Simulation summary

DD-r²SCAN gives Se at the C position (Se_C) in 4H-SiC (global-minimum configuration found for each charge state) (remark: not checked against measurements) a relaxation volume (charge 0) of 14.8 Å³, a slope of the formation energy with tensile biaxial strain in the (001) plane (charge 0) of -416 meV/%, a slope of the formation energy with tensile strain under uniaxial stress along [100] (charge 0, minimum over orientations) of -179 meV/% and a slope of the formation energy with tensile strain under uniaxial stress along [100] (charge 0, maximum over orientations) of -139 meV/%.